DFT results

According to rev-vdW-DF2, the band of the bend of OH bonded to two Al (mixed with the bend of OH bonded to two Al and Ti; the 2nd highest in wavenumber of 3 such; one mode per cell) at the reacting site after the step O-SiMe3* + TiCl4 → O-TiCl3* + SiMe3Cl (earlier: SiMe3(NMe2) binds at O-H and loses NMe2 as HNMe2) on hydroxylated α-Al2O3(0001) (15.3 bridging OH/nm²) (1.4 nm² per periodic cell) (remark: not checked against measurements; the product may have lower forms; less sure, as it couples to atoms that were held) has an out-of-plane IR intensity per cell of 17 km/mol. At the GGA-PBEsol level, the band of the torsion of OH bonded to Si (one mode per cell) at the reacting site after the step O-HfCl3* + N2H4 → O-HfCl2(NHNH2)* + HCl (earlier: HfCl4 binds at O-H and loses Cl as HCl) on (101)-oriented alpha-cristobalite SiO2 with 4.9 Q3 Si-OH surface sites per nm² (1.6 nm² per periodic cell) (remark: not checked against measurements; another conformer than in r2SCAN+rVV10; the product may have lower forms) shows an out-of-plane IR intensity per cell of 1.6 km/mol. According to r2SCAN+rVV10, the band of the Ge-S stretch of S bonded to Ge and Mo (one mode per cell) at the reacting site after the step S-H* + MoO2Cl2 → S-MoO2Cl* + HCl on (SH + H)/Ge(100)-(2×1) with one pair on every dimer and all pairs oriented alike along the row (1.3 nm² per periodic cell) (remark: not checked against measurements; the product may have lower forms) has an out-of-plane IR intensity per cell of 3.6 km/mol. According to rev-vdW-DF2, the band of the N-H stretch of NH bonded to Hf and N (one mode per cell) at the reacting site after the step N-HfCl3* + N2H4 → N-HfCl2(NHNH2)* + HCl (earlier: HfCl4 binds at N-H and loses Cl as HCl) on β-Si3N4(0001) with 6.0 NH2 and 6.0 NH per nm² (1.5 nm² cell) (remark: not checked against measurements; the product may have lower forms) has an out-of-plane IR intensity per cell of 0.0 km/mol.